Formula; Case; Method; Remark; Passivation reaction energy (negative if exothermic) exchanging atoms with α-rhombohedral B and Si (Fermi level at mid-gap of Si) [eV]
a Si dangling bond (backed by three Si) with B in place of the Si near the interface of nitrided SiO2 on Si(001); 1.4 Å into the Si from interface 1; HISS; "one site in one model; not checked against measurements"; 0.61